Computed values

| formula | space group | functional | ΔEf [eV per atom] |
|---|---|---|---|
| SnTiF6 | Fm-3m, cubic | DFT-PBEsol | -2.96 |
| Ta2Re4W | C2/m, monoclinic | DFT-PBEsol | -0.08 |
| WAg7 | I4/mmm, tetragonal | DFT-PBEsol | 0.43 |
| Mg4SnTe5 | Imm2, orthorhombic | PET-OMat-S (machine-learned potential) | -0.70 |